Computed values

Compound & Case & Functional & Remark & H(TS) − H(separated reactants) at 298 K for triplet step 2 of 2 [kJ/mol] \\
\hline
the gas-phase abstraction Ir(acac)(CO)2 + O → Ir(CH3C(O)CHC(CH2)O)(CO)2 + OH & acac: acetylacetonate & PBE0-D3(BJ)//ωB97X-D3(BJ) & the same calculation in ωB97M-V missed its lab check on activation energies & 0.1 \\